Computed values

At the DFT (LDA) level, MgIn (P6̄m2) shows a DOS near EF (about ±0.2 eV) of 0.415 states/eV per atom.

Experimentally, unstrained TaC (B1, Fm-3m) has a shear modulus of 220 GPa (300 K). Experimentally, unstrained TaC (face-centered cubic, Fm-3m) has a Young's modulus of 537 GPa. At the DFT (PBEsol) level, TaC (Fm-3m) (on the lattice of VC) shows a DOS near EF (about ±0.2 eV) of 0.251 states/eV per atom, an avg. Fermi velocity vF of 11.05 10⁵ m/s, a polycrystalline shear modulus in the Voigt-Reuss-Hill approximation of 387.5 GPa, an E_VRH of 1000 GPa, a c11 of 1789 GPa and a c12 of 297.7 GPa.

At the DFT (PBEsol) level, Ni₂Al (P3̄m1) shows a DOS near EF (about ±0.2 eV) of 0.563 states/eV per atom.

At the PW91 level, Fe₂Co₃Pt₃ (R3̄m) shows a DOS near EF (about ±0.2 eV) of 0.969 states/eV per atom, a DOS spin polarization near EF of -67.60 % and a largest single-site spin moment (m_max) of 2.966 μ_B.

According to PBE+D3(BJ), InZnAs (F4̄3m) has a DOS near EF (about ±0.2 eV) of 0.324 states/eV per atom and an avg. Fermi velocity vF of 8.246 10⁵ m/s.

At the MS2 level, NbTiN2 (P-6m2) shows a DOS near EF (about ±0.2 eV) of 0.633 states/eV per atom and an avg. Fermi velocity vF of 2.422 10⁵ m/s.

At the rev-vdW-DF2 level, ordered TiS₀.₅SeTe₀.₅ (P3m1) ((0001) in-plane biaxial strain of +1.5%) (remark: doubtful) shows a DOS near EF (about ±0.2 eV) of 0.533 states/eV per atom.

At the revPBE level, FeIr3 (Pm-3m) (remark: not the ground state) shows a DOS near EF (about ±0.2 eV) of 1.152 states/eV per atom, a DOS spin polarization near EF of 33.70 %, a polycrystalline shear modulus in the Voigt-Reuss-Hill approximation of 155.9 GPa, an E_VRH of 393.1 GPa, a c11 of 425.7 GPa and a c12 of 197.6 GPa.

According to DFT (PBE), ordered LaW₀.₅Mo₀.₅N₃ (Pmm2) (P = 10 GPa) has a DOS near EF (about ±0.2 eV) of 0.117 states/eV per atom.

At the DFT (r2SCAN) level, Sc2Mg (P63/mmc) (on the lattice of Sc2Al) shows a DOS near EF (about ±0.2 eV) of 1.136 states/eV per atom.

At the DFT (PBEsol) level, RuPt (P6̄m2) ((112̄0) in-plane biaxial strain of +1.5%) shows a DOS near EF (about ±0.2 eV) of 1.428 states/eV per atom, an avg. Fermi velocity vF of 3.557 10⁵ m/s, a strain energy per atom of 9.379 meV/atom and a mean in-plane stress σ∥ (positive = tensile) of 7.164 GPa.

According to rev-vdW-DF2, Si2C3 (R3m) has a DOS near EF (about ±0.2 eV) of 0.130 states/eV per atom.